Computed values

Formula; Symmetry; Functional; Result
La2AgIn3; Cm; r2SCAN; "principal EFG component V_zz at the Ag site 3.74 ×10²¹ V/m²; η_Q(Ag) 0.62"
SrTcMnP2; I-4m2; r2SCAN; "principal EFG component V_zz at the P site -0.19 ×10²¹ V/m²; η_Q(P) 0.79"
YNi4As2; P42/mnm; r2SCAN; "principal EFG component V_zz at the As site 6.96 ×10²¹ V/m²; η_Q(As) 0.75; absolute value of eQV_zz/h at the arsenic nucleus 52.4 MHz; maximum arsenic nuclear quadrupole resonance (NQR) frequency 28.6 MHz"
Ni6GaGe; P4/mmm; r2SCAN; "principal EFG component V_zz at the Ga site 0.08 ×10²¹ V/m²; η_Q(Ga) 0.00; absolute value of eQV_zz/h at the gallium nucleus 0.317 MHz; maximum gallium nuclear quadrupole resonance (NQR) frequency 0.158 MHz; principal EFG component V_zz at the Ge site 0.10 ×10²¹ V/m²; η_Q(Ge) 0.00"